When CaRh2P2 [I4/mmm] (on the lattice of BaRh2P2) is calculated with DFT (PBEsol), the out-of-plane (c-axis) ρλ product is 14.72 10⁻¹⁶ Ω m². We ran DFT (PBEsol) on trigonal TaMoCO [P3m1] and found that its out-of-plane (c-axis) ρλ product is 25.43 10⁻¹⁶ Ω m², its Poisson's ratio from the Hill-averaged bulk and shear moduli is 0.333, its longitudinal acoustic velocity (polycrystalline average) is 5.875 km/s, its speed of sound (shear waves, polycrystal) is 2.939 km/s and its elastic Debye temperature θD is 445.5 K. We ran DFT (PBEsol) on tetragonal LiMg intermetallic [P4/mmm] (1 + 1 superlattice) and found that its out-of-plane (c-axis) ρλ product is 9.614 10⁻¹⁶ Ω m². When hexagonal TiW2N3 (titanium tungsten nitride) [P-6m2] is calculated with DFT (r2SCAN), the out-of-plane (c-axis) ρλ product is 18.57 10⁻¹⁶ Ω m². When B2 PdCu (+2.4% biaxial strain in the (001) plane) is calculated with DFT (PBEsol), the out-of-plane (c-axis) ρλ product is 8.098 10⁻¹⁶ Ω m², the strain energy is 4.806 meV per atom and the average in-plane stress (σxx + σyy)/2 (tensile > 0) is 2.303 GPa. We ran DFT (r2SCAN) on NbSiAs [P4/nmm] (at 6 GPa) and found that its out-of-plane (c-axis) ρλ product is 56.04 10⁻¹⁶ Ω m². We ran DFT (r2SCAN) on YNi2B2C [I4/mmm] (-1% biaxial strain in the (001) plane) and found that its out-of-plane (c-axis) ρλ product is 9.838 10⁻¹⁶ Ω m², its strain energy is 2.032 meV per atom and its average in-plane stress (σxx + σyy)/2 (tensile > 0) is -3.242 GPa. When rhombohedral Y2C (yttrium carbide) [R-3m] (+1.5% uniaxial strain along [0001]) is calculated with DFT (r2SCAN), the out-of-plane (c-axis) ρλ product is 53.83 10⁻¹⁶ Ω m², the strain energy is 1.821 meV per atom and the uniaxial stress (tension positive) is 1.579 GPa. We ran DFT (PBEsol) on tetragonal Ti2Cd intermetallic [I4/mmm] (+1.6% biaxial strain in the (001) plane, other dimensions held) and found that its out-of-plane (c-axis) ρλ product is 24.52 10⁻¹⁶ Ω m², its strain energy is 6.443 meV per atom and its average in-plane stress (σxx + σyy)/2 (tensile > 0) is 3.524 GPa. We ran DFT (r2SCAN) on HfWMoC2 [R3m] and found that its out-of-plane (c-axis) ρλ product is 10.43 10⁻¹⁶ Ω m². We ran DFT (r2SCAN) on hexagonal WC [P-6m2] (+1% biaxial strain in the (0001) plane) and found that its out-of-plane (c-axis) ρλ product is 34.12 10⁻¹⁶ Ω m², its strain energy is 5.884 meV per atom and its average in-plane stress (σxx + σyy)/2 (tensile > 0) is 8.866 GPa. When hexagonal Ti2Ga intermetallic [P6_3/mmc] (-4.5% biaxial strain in the (0001) plane, other dimensions held) is calculated with DFT (PBEsol), the out-of-plane (c-axis) ρλ product is 7.540 10⁻¹⁶ Ω m², the strain energy is 76.05 meV per atom and the average in-plane stress (σxx + σyy)/2 (tensile > 0) is -19.66 GPa.